In substituting for Cu (site 1 of 2) in Sr2Cu3O5 (space group Cmmm) (1 in 12) was studied in PBEsol, where its mean density of states in a window of roughly ±0.4 eV centred on EF equals 0.210 states/eV per atom.

Y8GaAl2 (space group P-1) was studied in HSE06, where its mean density of states in a window of roughly ±0.4 eV centred on EF equals 0.770 states/eV per atom.

GaAlNAs (space group Pmn21) was studied in HSE06, where its mean density of states in a window of roughly ±0.4 eV centred on EF equals 0.028 states/eV per atom.

Ti_{Mo} (site 3 of 3) in Ta6WMo5 (space group C2/m) (substitution level 1/10) was studied in PBEsol, where its mean density of states in a window of roughly ±0.4 eV centred on EF equals 0.816 states/eV per atom.

Within MS1, Ni_{Au} in CaAu2Al (space group P63/mmc) (x_Ni = 6.25%) is found to have a mean density of states in a window of roughly ±0.4 eV centred on EF of 0.385 states/eV per atom.

Ag_{Mo} in TiTa2Mo6 (space group P-31m) (substitution level 1/18) was studied in TM, where its mean density of states in a window of roughly ±0.4 eV centred on EF equals 0.759 states/eV per atom.

Within N12, BaNiGe2 (space group P21/m) is found to have a mean density of states in a window of roughly ±0.4 eV centred on EF of 0.616 states/eV per atom.

Within PBEsol, Au8In3 (space group C2/m) is found to have a mean density of states in a window of roughly ±0.4 eV centred on EF of 0.269 states/eV per atom.